Calculated properties

[r2SCANh] WPrN3 (Pna21) (remark: 4f levels left out): computed minimum direct band gap = 1.81 eV, computed Eg^SOC = 1.79 eV
[r2SCAN meta-GGA] GdYCu2O4 (P-3m1), temperature: 300: four-phonon scattering rate of heat-carrying phonons normalized to their total rate at 300 K (Boltzmann equation, r2SCAN functional) = 12.8 %, phonon MFP at 50% of cumulative κL at 300 K from the Boltzmann transport equation with r2SCAN = 149.1 nm
[r2SCAN meta-GGA] Ga3Cu3Mo (R-3m): current spin polarization P (majority minus minority) = 0.00 %, lowest plasma frequency ωp along any direction = 2.05 eV, free-carrier plasma frequency along the direction where it is highest = 2.88 eV, resistivity–MFP product = 28.2 10⁻¹⁶ Ω m², ρλ along the best axis = 19.9 10⁻¹⁶ Ω m², product of bulk resistivity and mean free path along the least favourable axis = 35.6 10⁻¹⁶ Ω m²
[r2SCAN+rVV10] SnAg2Cu2 (P21/m): magnetization M = 0.00 μB/atom
[r2SCAN meta-GGA] BiSiBO5 (P31): magnetization M = 0.00 μB/atom
[r2SCAN meta-GGA] lithium gallium oxide (LiGaO2) (Pna21): electron Fröhlich coupling constant α = 1.43, binding energy of the large electron polaron = 120.4 meV, Fröhlich polaron mass for electrons = 0.543 m₀, Fröhlich hole–LO-phonon coupling constant α = 3.18, Fröhlich polaron binding energy for holes = 276.2 meV, mean LO-phonon energy ELO = 83 meV
[Boltzmann equation in PET-MAD, on a structure that the potential relaxed and DFT didn't] HfW6O14 (P3), temperature: 300, grain: 50: off-diagonal share of the lattice thermal conductivity at 300 K in an MLIP-based BTE calculation = 1.18 %, relative contribution of four-phonon processes to the scattering of heat-carrying modes at 300 K, from the Boltzmann transport equation with a machine-learned potential = 2.1 %, MFP below which phonons contribute 50% of κ_lat at 300 K (ML potential, BTE) = 139.6 nm, MLIP lattice thermal conductivity in the a direction at 300 K from the phonon BTE = 17.71 W m⁻¹ K⁻¹, lattice thermal conductivity along the b axis at 300 K from the Boltzmann transport equation with a machine-learning potential = 17.71 W m⁻¹ K⁻¹, c-axis lattice thermal conductivity at 300 K from the Boltzmann transport equation with a machine-learned potential = 15.88 W m⁻¹ K⁻¹
[r2SCAN meta-GGA] GaTmSi (I41md): enthalpy of formation = -0.66 eV/atom
[DFT (PBEsol)] HgAu3 (Pm-3m): magnetization M = 0.00 μB/atom
[r2SCAN meta-GGA] Sc3ON (Fddd), spin-orbit: if heavy: r2SCAN electron-phonon resistivity at 300 K in the lowest-resistivity direction, including any SOC correction = 31.65 μΩ cm, resistivity anisotropy ρ_max/ρ_min (r2SCAN, with any spin-orbit correction) = 2.02, r2SCAN Ziman electron-phonon resistivity at 77 K, SOC-corrected where applicable = 2.35 μΩ cm, phonon-limited TCR at 300 K (r2SCAN, including any SOC correction) = 0.452 % per K, τ_Drude (300 K, r2SCAN, SOC-corrected where applicable) = 17.3 fs, ħω_p (r2SCAN, incl. any SOC correction) = 2.59 eV
[r2SCAN meta-GGA] Sc8O (P-3m1): ρ = 3.18 g/cc, signed distance to the hull of all other phases (positive above) = 14 meV/atom, cohesive energy per atom = 4.60 eV/atom, N(EF) = 0.78 per eV per atom
[r2SCAN+rVV10] AlGa9Zn2SiAs2Te11Se2 (P1): computed minimum direct band gap = 1.14 eV